Simulation summary

According to r2SCAN on HSE06 geometries, a nearest-neighbor S_O–F_i pair in monoclinic hafnium oxide (space group P2_1/c, no. 14) (charge 0, spin 1/2, on the O site with 3 Hf at a mean 2.08 Å, about C1 symmetry, nucleus: O with 3 Hf at 2.11 to 2.14 Å and 1 S at 2.24 Å, 2.24 Å from the atom with the most spin) (remark: this charge is never the stable one; in a test radical the isotropic part was over 25% off the all-electron value) has an isotropic ¹⁷O hyperfine coupling a of -98.8 MHz and an axial ¹⁷O hyperfine coupling b (A∥ = a + 2b) of -41.9 MHz.

At the r2SCAN on HSE06 geometries level, a nearest-neighbor C_O–W_Hf pair in HZO (HfZrO4) (space group Pc, no. 7) (polar orthorhombic phase, Hf and Zr in alternate (001) planes, charge +1, spin 1/2, on the O site with 2 Hf and 1 Zr at a mean 2.11 Å, about C1 symmetry, nucleus: O with 1 W at 2.07 Å, 1 Hf at 2.08 Å and 1 Zr at 2.22 Å, 2.6 Å from the atom with the most spin) (remark: this charge is never the stable one; in a test radical the isotropic part was over 25% off the all-electron value) shows an isotropic ¹⁷O hyperfine coupling a of -14.8 MHz and an axial ¹⁷O hyperfine coupling b (A∥ = a + 2b) of -12.3 MHz.

According to r2SCAN on HSE06 geometries, a nearest-neighbor Cl_O–Mg_Al pair in corundum (alumina) (charge +1, spin 1/2, about C1 symmetry, nucleus: O with 4 Al at 1.89 to 2.08 Å, 2.37 Å from the atom with the most spin) (remark: this charge is never the stable one; in a test radical the isotropic part was over 25% off the all-electron value) has an isotropic ¹⁷O hyperfine coupling a of -43.4 MHz and an axial ¹⁷O hyperfine coupling b (A∥ = a + 2b) of -43.1 MHz.

According to PBEsol on HSE06 geometries, a nearest-neighbor Cl_O–Y_Zr pair in monoclinic zirconia (space group P2_1/c, no. 14) (charge +1, spin 1/2, on the O site with 3 Zr at a mean 2.09 Å, about C1 symmetry, nucleus: O with 3 Zr at 2.04 to 2.18 Å, 2.65 Å from the atom with the most spin) (remark: this charge is never the stable one) has an isotropic ¹⁷O hyperfine coupling a of -5.81 MHz, an axial ¹⁷O hyperfine coupling b (A∥ = a + 2b) of -12.4 MHz, a quadrupole coupling eQVzz/h of ¹⁷O of -1.22 MHz and a net spin on the atom (in its Voronoi cell) of 0.079 electrons.

According to r2SCAN on HSE06 geometries, a nearest-neighbor Ca_Ga–v_O pair in β-gallium oxide (charge 0, spin 1/2, on the O site with 3 Ga at a mean 1.91 Å and the Ga site with 6 O at a mean 2.00 Å, about C1 symmetry, nucleus: O with 4 Ga at 1.86 to 2.07 Å, 1.86 Å from the atom with the most spin) (remark: this charge is never the stable one; in a test radical the isotropic part was over 25% off the all-electron value) has an isotropic ¹⁷O hyperfine coupling a of -35.8 MHz and an axial ¹⁷O hyperfine coupling b (A∥ = a + 2b) of -7.30 MHz.

At the HSE06 hybrid DFT level, a nearest-neighbor F_O–Sc_Mg pair in rock-salt magnesium oxide (charge +1, spin 1/2, about C2v symmetry, nucleus: O with 6 Mg at 2.09 to 2.10 Å, 4.7 Å from the atom with the most spin, mean of 2 alike) shows an isotropic ¹⁷O hyperfine coupling a of -1.24 MHz, an axial ¹⁷O hyperfine coupling b (A∥ = a + 2b) of -0.19 MHz, a quadrupole coupling eQVzz/h of ¹⁷O of 0.16 MHz, a field-gradient asymmetry η of 0.06 and a net spin on the atom (in its Voronoi cell) of 0.001 electrons.

At the r2SCAN on HSE06 geometries level, the point defect Au_Ge in argutite (germanium dioxide) (charge 0, spin 1/2, about C2h symmetry, nucleus: O with 2 Ge at 1.86 Å and 1 Au at 1.98 Å, 1.98 Å from the atom with the most spin, mean of 2 alike) (remark: in a test radical the isotropic part was over 25% off the all-electron value) shows an isotropic ¹⁷O hyperfine coupling a of -48.2 MHz and an axial ¹⁷O hyperfine coupling b (A∥ = a + 2b) of -7.84 MHz.